First-principles data

amorphous In-Ga oxide (In:Ga = 1:2), Ga atom (neighbours O at 1.80, 1.80 and 1.85 Å; nearest metal Ga at 3.18 Å; 1.88 Å from the defect) at an O vacancy with one H 3.7 Å away (charge 0; as H on metal; the missing O was bonded to 3 Ga; the metals nearest to the vacant site are Ga at 1.8 Å, Ga at 1.9 Å, In at 2.7 Å, Ga at 2.9 Å and Ga at 3.8 Å)
functional: HSE06 on r²SCAN geometries
remark: not checked against measurements; a learned potential made the glass; this method's Ga and In couplings were 30 to 70% too small in two measured radicals; the isotropic part lacks core polarization; this form is never the stable one in HSE06
A_iso(⁶⁹Ga): 256 MHz
principal hyperfine parameter A_ii(⁶⁹Ga), smallest by absolute value: 237 MHz
principal ⁶⁹Ga hyperfine coupling constant of intermediate magnitude: 239 MHz
⁶⁹Ga hyperfine tensor eigenvalue of greatest magnitude: 291 MHz

a-GaZnO (Ga:Zn = 1:2), Ga atom (neighbours O at 1.81, 1.82, 1.88 and 1.90 Å; nearest metal Zn at 2.78 Å; 4.67 Å from the defect) at an O vacancy holding one H (charge 0; as H on metal; the missing O was bonded to 2 Ga and 1 Zn; nearest metals Zn at 1.7 Å, Ga at 2.1 Å, Ga at 2.1 Å, Ga at 3.4 Å and Zn at 3.4 Å)
functional: LAK on r²SCAN geometries
remark: not checked against measurements; a learned potential made the glass; it may ionize in a larger cell; the isotropic part lacks core polarization; this form is never the stable one in HSE06
A_iso(⁶⁹Ga): 38.9 MHz
principal hyperfine parameter A_ii(⁶⁹Ga), smallest by absolute value: 36.7 MHz
principal ⁶⁹Ga hyperfine coupling constant of intermediate magnitude: 37.1 MHz
⁶⁹Ga hyperfine tensor eigenvalue of greatest magnitude: 43.1 MHz

a-InGaZnO₄ (low density, 4.75 g/cc), Ga atom (neighbours O at 1.84, 1.85, 1.89 and 2.02 Å; nearest metal Zn at 2.78 Å; 2.25 Å from the defect) at an O vacancy with one H 4.1 Å away (charge 0; as H on metal; the missing O was bonded to 1 In and 2 Ga; the metals nearest to the vacant site are In at 1.7 Å, Ga at 2.3 Å, Zn at 2.3 Å, Zn at 3.8 Å and Ga at 3.8 Å)
functional: r2SCAN
remark: not checked against measurements; a learned potential made the glass; this method's Ga and In couplings were 30 to 70% too small in two measured radicals; the isotropic part lacks core polarization; this form is never the stable one in HSE06
A_iso(⁶⁹Ga): 38.2 MHz
principal hyperfine parameter A_ii(⁶⁹Ga), smallest by absolute value: 21.9 MHz
principal ⁶⁹Ga hyperfine coupling constant of intermediate magnitude: 23.9 MHz
⁶⁹Ga hyperfine tensor eigenvalue of greatest magnitude: 68.9 MHz